Simulation summary

Rb₂KYF₆ (#14), neutral Xeᵢ, vs. pure elements, 40 atoms/cell by SevenNet-0 (machine-learned potential) => energy of formation 2.70 eV
InGa₅PSb₅ (#156), neutral In_Ga (site 3 of 5), vs. pure elements, 36 atoms/cell by SevenNet-l3i5+D3(BJ) (machine-learned potential) => energy of formation 0.25 eV
Hf₂N (#58), neutral Nᵢ, 24-atom supercell, N-rich conditions by DFT-HSE06 (remark: doubtful: it includes the strain energy of another functional's geometry) => energy of formation -3.01 eV
IrCo4 (I4/mmm), neutral H interstitial, 25-atom cell, Co-rich by DFT-r2SCAN (remark: doubtful: it includes the strain energy of another functional's geometry) => energy of formation 0.54 eV
LuRhSn (P31m), neutral Lu vacancy, 27-atom cell, from the pure elements by DFT-r2SCAN => energy of formation 3.64 eV
Ga₆P₄SbAs (#21), neutral As_P (site 2 of 2), vs. pure elements, 48 atoms/cell by DFT-PBEsol => energy of formation 0.13 eV
La₃Sb₂S (#164), neutral S_Sb, vs. pure elements, 24 atoms/cell by SCAN (remark: doubtful: it includes the strain energy of another functional's geometry) => energy of formation -1.72 eV
Cd₄ZnS₄Te (#44), neutral V_S (site 4 of 4), vs. pure elements, 30 atoms/cell by DFT-HSE06 (remark: doubtful: it includes the strain energy of another functional's geometry) => energy of formation 3.10 eV
HgZn₃STe₃ (#156), neutral V_Te (next to 3 Hg and 1 Zn), vs. pure elements, 32 atoms/cell by MS0 (remark: doubtful: it includes the strain energy of another functional's geometry) => energy of formation 1.35 eV
CdSn₃O₄ (#11), neutral V_O (site 4 of 4), vs. pure elements, 32 atoms/cell by DFT-HSE06 (remark: doubtful: it includes the strain energy of another functional's geometry) => energy of formation 3.84 eV
RhSn₄ (#12), neutral V_Sn, 30-atom supercell, Rh-rich conditions by DFT-PBEsol (remark: doubtful: the cell, or its vacuum, may be too small for this result) => energy of formation 1.01 eV
Ba₃SrFe₂O₉ (#164), neutral V_O (6-fold site), vs. pure elements, 45 atoms/cell by optB88-vdW (remark: not the ground state; doubtful: it includes the strain energy of another functional's geometry) => energy of formation 2.09 eV
B3NPAs (Cm), neutral B vacancy (next to 2 N), 24-atom cell, from the pure elements by DFT-HSE06 (remark: doubtful: it includes the strain energy of another functional's geometry) => energy of formation 2.43 eV
Sc₄IrAl₃ (#47), neutral Sc_Al (next to 6 Al and 8 Sc), vs. pure elements, 32 atoms/cell by DFT-HSE06 (remark: doubtful: it includes the strain energy of another functional's geometry) => energy of formation 1.55 eV
Sr₃TiFe₂O₉ (#164), neutral V_Sr (site 1 of 2), vs. pure elements, 45 atoms/cell by r²SCAN+rVV10 (remark: doubtful: it includes the strain energy of another functional's geometry) => energy of formation 9.25 eV
MgInBi (#216), neutral Biᵢ, vs. pure elements, 24 atoms/cell by PET-OMAD-S (machine-learned potential) (remark: doubtful) => energy of formation 0.68 eV
AgNi₂GaF₈ (#65), neutral V_F (4-fold site), vs. pure elements, 24 atoms/cell by DFT-HSE06 (remark: doubtful: it includes the strain energy of another functional's geometry) => energy of formation 3.65 eV
Mo₂ZnO₄ (#2), neutral V_Zn, vs. pure elements, 42 atoms/cell by DFT-PBEsol => energy of formation 0.39 eV
HfZr₂S₄Se₂ (#164), neutral Se_S (next to 3 Zr), vs. pure elements, 36 atoms/cell by DFT-r2SCAN (remark: doubtful: it includes the strain energy of another functional's geometry) => energy of formation 0.44 eV
Ti₄SbN₂S (#187), neutral Cᵢ, vs. pure elements, 32 atoms/cell by PET-OMat-S (machine-learned potential) => energy of formation 3.23 eV
Cd₄ZnTe₅ (#8), neutral V_Cd (site 1 of 4), vs. pure elements, 30 atoms/cell by vdW-DF (remark: doubtful: it includes the strain energy of another functional's geometry) => energy of formation 1.59 eV
Ti₂NbPd₉ (#123), neutral V_Pd (site 3 of 4), vs. pure elements, 48 atoms/cell by DFT-PBEsol => energy of formation 2.31 eV
Ta₂V₃W (#166), neutral v_Ta, vs. pure elements, 24 atoms/cell by DFT-PBEsol => energy of formation 6.64 eV
Sr2In2Al (C2/m), neutral H interstitial, 30-atom cell, from the pure elements by SOGGA11 (remark: doubtful: it includes the strain energy of another functional's geometry) => energy of formation 0.15 eV